DFT results

Q: What does r2SCAN give for Ga3AlN4 in No. 215?
A: The energy above hull is 12 meV/atom, the cohesive energy is 4.79 eV/atom and the density is 5.45 g/cm³.

Q: What does r2SCAN+U give for GaV3O8 in No. 8?
A: The energy above hull is 32 meV/atom and the density is 4.26 g/cm³.

Experimentally, BaReH9 (P63/mmc) has a density of 4.86 g/cm³.
Q: What does r2SCAN give for BaReH9 in P63/mmc?
A: The energy above hull is 0.0 meV/atom, the cohesive energy is 3.13 eV/atom, the density is 4.88 g/cm³ and the formation energy with spin-orbit coupling is -0.341 eV/atom.

Q: What does r2SCAN give for V2SiO7 in No. 205?
A: The energy above hull is 57 meV/atom, the cohesive energy is 5.97 eV/atom and the density is 2.97 g/cm³.

Task: estimate the r2SCAN result for IrSbP in No. 14.
Answer: energy above hull 0.0 meV/atom, cohesive energy 4.99 eV/atom, density 10.24 g/cm³ and formation energy with spin-orbit coupling -0.629 eV/atom

Q: What does r2SCAN give for PbZnF6 in No. 148?
A: The energy above hull is 0.0 meV/atom, the cohesive energy is 3.49 eV/atom, the density is 5.80 g/cm³ and the formation energy with spin-orbit coupling is -2.252 eV/atom.

As measured, SrSc2O4 (Pnma) has a density of 4.59 g/cm³.
Q: What does r2SCAN give for strontium scandate in No. 63?
A: The energy above hull is 32 meV/atom, the cohesive energy is 6.65 eV/atom and the density is 4.56 g/cm³.

Task: estimate the r2SCAN+rVV10 result for TlScTe2 in No. 166.
Answer: energy above hull 0.0 meV/atom, cohesive energy 3.97 eV/atom, density 6.73 g/cm³ and formation energy with spin-orbit coupling -1.040 eV/atom